DFT results

## cubic HfAuIn [F-43m]
TPSSh results
computed minimum direct band gap: 1.085 eV

## tetragonal Sc2AlN3 [I4/mmm], at 3 GPa
HSE06 results
computed minimum direct band gap: 1.434 eV

## rhombohedral Sr2BiSbO6 [R-3]
HISS results
computed minimum direct band gap: 4.890 eV

## BaSr3Mg2As4 [Cm], +0.75% uniaxial strain along [001]
AM05 results
computed minimum direct band gap: 0.955 eV

## rhombohedral ordered W0.5Mo0.5Te2 [R3m]
DD-RSH-CAM results
computed minimum direct band gap: 1.260 eV

## orthorhombic ordered Cd0.5Zn0.5O [Pmn21]
HSE03 results
computed minimum direct band gap: 1.373 eV

## LiZn2InO4 [I-42m]
optB88-vdW results
computed minimum direct band gap: 1.192 eV

## tetragonal AgBGeO4 [I-4]
DSH results
computed minimum direct band gap: 6.131 eV